Simulation summary

Within OFR2, a neutral Si interstitial in SrCaZn2Si2 (P-3m1) (24-atom cell, from the pure elements) (remark: doubtful: it includes the strain energy of another functional's geometry) is found to have a formation energy of 2.00 eV.
Within HSE06, a neutral vacant Sb site in RuSbP (Pmn21, #31) (24-atom cell, from the pure elements) (remark: doubtful: it includes the strain energy of another functional's geometry) is found to have a formation energy of 2.65 eV.
A neutral vacant Si site in MgY2SiO6 (R-3, #148) (40-atom cell, from the pure elements) was studied in r²SCAN, where its formation energy equals 14.97 eV.
Within r²SCAN, a neutral Sr vacancy in SrAgIn2Sn (I4mm) (25-atom cell, from the pure elements) is found to have a formation energy of 2.90 eV.
Neutral N at an interstitial site in GdCo2Si2 (I4/mmm, #139) (40-atom cell, from the pure elements) was studied in PBEsol, where its formation energy equals -0.43 eV.
Within PBEsol, the neutral Sn self-interstitial in PbTi2SnO6 (Amm2, #38) (30-atom cell, from the pure elements) is found to have a formation energy of 5.10 eV.
Within HSE06, a neutral vacant O site in Sc2NO (R-3m, #166) (28-atom cell, from the pure elements) (remark: doubtful: it includes the strain energy of another functional's geometry) is found to have a formation energy of 6.17 eV.
Within PET-MAD-S 1.6+D3(BJ) (machine-learned potential), a neutral Hg interstitial in CdHg2S2Se (C2) (24-atom cell, from the pure elements) is found to have a formation energy of 1.81 eV.
Within LDA, neutral antisite Mo on the Ti sublattice (6-fold site) in Ti2Mo2S7Te (P3m1, #156) (36-atom cell, from the pure elements) (remark: doubtful: it includes the strain energy of another functional's geometry) is found to have a formation energy of 1.42 eV.
Within SevenNet-l3i5 (machine-learned potential), neutral antisite Pt on the Fe sublattice (next to 4 Fe and 8 Pd) in Fe3PtPd2 (Pmmm, #47) (36-atom cell, from the pure elements) is found to have a formation energy of -0.34 eV.
A neutral Zn-on-Sc antisite in ScRhNiZn (F-43m) (32-atom cell, from the pure elements) was studied in HSE06 (remark: doubtful: it includes the strain energy of another functional's geometry), where its formation energy equals 0.89 eV.
A neutral vacant Zn site (next to 8 La, 2 Pt and 4 Zn) in La6PtZn5 (C2/m, #12) (36-atom cell, from the pure elements) was studied in SOGGA11 (remark: doubtful: it includes the strain energy of another functional's geometry), where its formation energy equals 0.07 eV.
Within PET-OMAD-S (machine-learned potential), a neutral Mg vacancy in MgSc3Au2 (Pmc21) (24-atom cell, from the pure elements) is found to have a formation energy of 1.70 eV.
Neutral antisite P on the Al sublattice (next to 3 As and 1 P) in Al6PAs5 (C222, #21) (48-atom cell, from the pure elements) was studied in LDA (remark: doubtful: it includes the strain energy of another functional's geometry), where its formation energy equals 2.71 eV.
Within r²SCAN, a neutral H interstitial in Na2NiPbO4 (P2/m) (32-atom cell, from the pure elements) is found to have a formation energy of 0.49 eV.
A neutral vacant O site (site 1 of 3) in ScBi3O6 (P21/c, #14) (40-atom cell, from the pure elements) was studied in SevenNet-0 (machine-learned potential), where its formation energy equals 3.36 eV.
Within r²SCAN, a neutral vacant Ru site (site 1 of 3) in TiRu5Al4 (P4/mmm, #123) (40-atom cell, from the pure elements) is found to have a formation energy of 1.38 eV.
Neutral antisite S on the Sb sublattice in SbSBr (Pnma, #62) (24-atom cell, from the pure elements) was studied in LDA (remark: doubtful: it includes the strain energy of another functional's geometry), where its formation energy equals 1.85 eV.
A neutral vacant Co site in Ti5Co3 (P63/mcm, #193) (32-atom cell, Ti-rich) was studied in PBEsol, where its formation energy equals 1.12 eV.
A neutral vacant Au site (5-fold site) in Ba2Au3InGa4 (P-4m2, #115) (30-atom cell, from the pure elements) was studied in r2SCAN+SOC (remark: doubtful: it includes the strain energy of another functional's geometry), where its formation energy equals 2.02 eV.
A neutral vacant Ni site (site 3 of 3) in WNi7 (P-6m2, #187) (24-atom cell, W-rich) was studied in r²SCAN, where its formation energy equals 1.80 eV.
A neutral Sn vacancy (next to 4 Si) in Sn2GeSi9 (P1) (24-atom cell, from the pure elements) was studied in r²SCAN (remark: doubtful), where its formation energy equals 3.18 eV.
Within LDA, neutral H at an interstitial site in In2Al3P4Sb (Cm, #8) (30-atom cell, from the pure elements) (remark: doubtful: it includes the strain energy of another functional's geometry) is found to have a formation energy of 1.44 eV.
A neutral vacant As site in GaAl3P2As2 (Amm2, #38) (32-atom cell, from the pure elements) was studied in PET-OMat-S (machine-learned potential), where its formation energy equals 3.44 eV.
A neutral Ti vacancy in Zr2Ti2VC5 (R-3m) (40-atom cell, from the pure elements) was studied in MACE-MPA-0 (machine-learned potential), where its formation energy equals 7.26 eV.
Within AM05, a neutral Al vacancy (site 1 of 2) in Ga2AlP3 (Cm) (36-atom cell, from the pure elements) (remark: doubtful: it includes the strain energy of another functional's geometry) is found to have a formation energy of 4.85 eV.
Within PBEsol, a neutral vacant Mg site in SrMg2YAu4 (R-3m, #166) (32-atom cell, from the pure elements) (remark: doubtful) is found to have a formation energy of 1.54 eV.
A neutral vacant Zn site (site 2 of 3) in Ba4PdZn3 (Pmm2, #25) (32-atom cell, from the pure elements) was studied in HSE06 (remark: doubtful: it includes the strain energy of another functional's geometry), where its formation energy equals 0.60 eV.
Within HSE06, a neutral vacant B site in Al2BAs3 (I-4m2, #119) (30-atom cell, from the pure elements) (remark: doubtful: it includes the strain energy of another functional's geometry) is found to have a formation energy of 1.77 eV.
Within PBEsol, a neutral vacant O site (next to 2 Al) in Ba2AlNbO6 (P4/mmm, #123) (40-atom cell, from the pure elements) is found to have a formation energy of 4.42 eV.
Within r²SCAN, a neutral vacant O site (next to 1 V) in Y6VO12 (R-3, #148) (38-atom cell, from the pure elements) is found to have a formation energy of -0.92 eV.
A neutral vacant Ru site in Nb5Ru (P4/mmm, #123) (24-atom cell, Nb-rich) was studied in vdW-DF3-opt2, where its formation energy equals 2.25 eV.